First-principles data

ωB97M-V//ωB97X-D3(BJ) run on gaseous Hf(NH2)2(NMe2)2, name: diamidobis(dimethylamido)hafnium finished: N 2p share of the orbital emptied by vertical ionization = 72 %, H 1s share of the orbital emptied by vertical ionization = 17 %, Hf 5d share of the orbital emptied by vertical ionization = 6 %, root-mean-square radius of the orbital emptied by vertical ionization = 1.7 Å
ωB97M-V//ωB97X-D3(BJ) run on gaseous Ta(NtBu)(NH2)3, name: triamido(tert-butylimido)tantalum finished: N 2p share of the orbital emptied by vertical ionization = 65 %, Ta 5d share of the orbital emptied by vertical ionization = 18 %, C 2p share of the orbital emptied by vertical ionization = 10 %, root-mean-square radius of the orbital emptied by vertical ionization = 1.7 Å
ωB97M-V//ωB97X-D3(BJ) run on gaseous GeCl(NMe2), name: chloro(dimethylamido)germanium finished: N 2p share of the orbital emptied by vertical ionization = 64 %, H 1s share of the orbital emptied by vertical ionization = 16 %, Ge 4p share of the orbital emptied by vertical ionization = 10 %, Cl 3p share of the orbital emptied by vertical ionization = 5 %, C 2p share of the orbital emptied by vertical ionization = 4 %, root-mean-square radius of the orbital emptied by vertical ionization = 1.6 Å
ωB97M-V//ωB97X-D3(BJ) run on gaseous Al(NCO)3, name: tris(isocyanato)aluminium finished: N 2p share of the orbital emptied by vertical ionization = 62 %, O 2p share of the orbital emptied by vertical ionization = 34 %, root-mean-square radius of the orbital emptied by vertical ionization = 2.9 Å
ωB97M-V//ωB97X-D3(BJ) run on gaseous AlMe2(Me-amd), name: (N,N'-dimethylacetamidinato)dimethylaluminium finished: N 2p share of the orbital emptied by vertical ionization = 86 %, H 1s share of the orbital emptied by vertical ionization = 11 %, root-mean-square radius of the orbital emptied by vertical ionization = 1.8 Å
ωB97M-V//ωB97X-D3(BJ) run on gaseous ZrCl3(Me-amd), name: trichloro(N,N'-dimethylacetamidinato)zirconium finished: N 2p share of the orbital emptied by vertical ionization = 81 %, H 1s share of the orbital emptied by vertical ionization = 10 %, root-mean-square radius of the orbital emptied by vertical ionization = 1.9 Å
ωB97M-V//ωB97X-D3(BJ) run on gaseous Zr(NMe2)(OH)3, name: (dimethylamido)trihydroxozirconium finished: N 2p share of the orbital emptied by vertical ionization = 67 %, H 1s share of the orbital emptied by vertical ionization = 17 %, Zr 4d share of the orbital emptied by vertical ionization = 7 %, root-mean-square radius of the orbital emptied by vertical ionization = 1.6 Å
ωB97M-V//ωB97X-D3(BJ) run on gaseous NH2OH, name: hydroxylamine finished: N 2p share of the orbital emptied by vertical ionization = 69 %, O 2p share of the orbital emptied by vertical ionization = 18 %, N 2s share of the orbital emptied by vertical ionization = 7 %, root-mean-square radius of the orbital emptied by vertical ionization = 1.2 Å
ωB97M-V//ωB97X-D3(BJ) run on gaseous ZnMe(NHtBu), name: (tert-butylamido)(methyl)zinc finished: N 2p share of the orbital emptied by vertical ionization = 82 %, C 2p share of the orbital emptied by vertical ionization = 9 %, root-mean-square radius of the orbital emptied by vertical ionization = 1.5 Å
ωB97M-V//ωB97X-D3(BJ) run on gaseous SnF4(NMe3), name: tetrafluoro(trimethylamine)tin finished: N 2p share of the orbital emptied by vertical ionization = 48 %, H 1s share of the orbital emptied by vertical ionization = 18 %, F 2p share of the orbital emptied by vertical ionization = 16 %, C 2p share of the orbital emptied by vertical ionization = 10 %, root-mean-square radius of the orbital emptied by vertical ionization = 1.9 Å
ωB97M-V//ωB97X-D3(BJ) run on gaseous PH2(NEt2), name: (diethylamino)phosphine finished: N 2p share of the orbital emptied by vertical ionization = 67 %, H 1s share of the orbital emptied by vertical ionization = 18 %, C 2p share of the orbital emptied by vertical ionization = 10 %, root-mean-square radius of the orbital emptied by vertical ionization = 1.6 Å
ωB97M-V//ωB97X-D3(BJ) run on gaseous SiCl3(NHMe), name: trichloro(methylamino)silane finished: N 2p share of the orbital emptied by vertical ionization = 72 %, Cl 3p share of the orbital emptied by vertical ionization = 11 %, H 1s share of the orbital emptied by vertical ionization = 10 %, root-mean-square radius of the orbital emptied by vertical ionization = 1.6 Å
ωB97M-V//ωB97X-D3(BJ) run on gaseous GeMe3(NMe2), name: (dimethylamino)trimethylgermane finished: N 2p share of the orbital emptied by vertical ionization = 69 %, H 1s share of the orbital emptied by vertical ionization = 17 %, C 2p share of the orbital emptied by vertical ionization = 9 %, root-mean-square radius of the orbital emptied by vertical ionization = 1.6 Å
ωB97M-V//ωB97X-D3(BJ) run on gaseous ZnCl(NiPr2), name: chloro(diisopropylamido)zinc finished: N 2p share of the orbital emptied by vertical ionization = 75 %, C 2p share of the orbital emptied by vertical ionization = 9 %, H 1s share of the orbital emptied by vertical ionization = 9 %, root-mean-square radius of the orbital emptied by vertical ionization = 1.6 Å
ωB97M-V//ωB97X-D3(BJ) run on gaseous TaCl4(NSi2H6), name: tetrachloro(disilylamido)tantalum finished: N 2p share of the orbital emptied by vertical ionization = 53 %, Cl 3p share of the orbital emptied by vertical ionization = 21 %, H 1s share of the orbital emptied by vertical ionization = 18 %, root-mean-square radius of the orbital emptied by vertical ionization = 2.2 Å
ωB97M-V//ωB97X-D3(BJ) run on gaseous MoO2(NH2)2, name: diamidodioxomolybdenum finished: N 2p share of the orbital emptied by vertical ionization = 93 %, O 2p share of the orbital emptied by vertical ionization = 6 %, root-mean-square radius of the orbital emptied by vertical ionization = 1.9 Å